Simulation summary

When a bilayer of GaSe-type GaInS2 (S-Ga-In-S from the bottom) on GaSe in AbbA CbbC stacking (site order bottom to top, uppercase = anion, coherently strained layers) is calculated with LDA (remark: not checked against measurements), the valence band edge Ev relative to the vacuum above the top surface is -6.147 eV and the vacuum-aligned CBM (top-side vacuum reference) is -4.758 eV.

We ran DD-PBE0 on HSE06 geometries on Fe on Si's site in zinc-blende SiGe (F-43m) (an ordered alloy, charge 0, spin 2, about C3v symmetry) and found that its total net spin on iron atoms is 3.44 electrons, its total net spin on germanium atoms is 0.31 electrons and its total net spin on silicon atoms is 0.25 electrons.